DFT results

Compound  Symmetry  System  Method  Remark  Result  expt.
AlB2-type MnB2  -  -  DFT-LDA  -  density of states within about 0.4 eV of the Fermi level 0.314 states/eV per atom; largest spin moment on one atom 2.082 μB  ordered moment 2.6 μB (for Mn, 77 K)
W2CSi  P-6m2  (11-20) surface, 5.9 Å film  GGA-PBEsol  -  work function 4.39 eV  -
ZrTa5C6  P-3m1  neutral missing zirconium atom (V_Zr), supercell of 48 atoms  r²SCAN  -  mean outward shift of the defect site's first shell of neighbours 0.055 Å; largest shift of a host atom 0.074 Å  -
hP12-WB2  P63/mmc  neutral B vacancy (site 1 of 3), 48-atom cell, B-rich  GGA-PBEsol  doubtful: it includes the strain energy of another functional's geometry  formation energy 2.75 eV  -